Compound, Case, Functional, Remark, Segregation energy at the preferred site with respect to the substitutional position in bulk Mo (negative = exothermic) [eV]
Ge impurity at the coincidence interface of (110)-oriented Mo and (0001)-oriented Ru, "Γ = 1/1.05 atoms/nm², 15:16 interface supercell, twisted by 24.7°, Ru lattice strained 3% and 0.9%", r²SCAN, "not checked against measurements; an idealized interface, with no sites tried inside the Ru", -0.60
Ni segregated to the Σ3(110) twist grain boundary of bcc Mo, 0.84 nm² per solute atom, r²SCAN, this method missed its lab check, -0.40